First-principles data

Compound	Case	Functional	Remark	0 K thermochemical limit for the reaction [eV]
gas-phase ion-pair formation e⁻ + Ru(CO)(tBu-dad) → Ru(CO)⁺ + tBu-dad⁻ + e⁻	tBu-dad: 1,4-di-tert-butyl-1,4-diazabutadiene	B2GP-PLYP-D3(BJ)//ωB97X-D3(BJ)	not checked against measurements; a ground state's spin is unsure	10.78